Calculated properties

ordered Cd<sub>0.25</sub>Zn<sub>0.75</sub>Se (space group Cm), under 12 GPa
functional: Stillinger-Weber (force field)
volume: 20.9 Å³ per atom

FeCoNi<sub>2</sub> (space group F-43m)
functional: SevenNet-l3i5 (machine-learned potential)
remark: without LO-TO splitting
highest zone-center phonon frequency: 213 cm⁻¹

TiGeSi (space group C2/c), +0.8% biaxial strain in the (001) plane
functional: WC
calculated band gap: 0.00 eV

RuCoPdNi (space group Pmmm)
functional: PBEsol
net magnetic moment: 1.02 μB per atom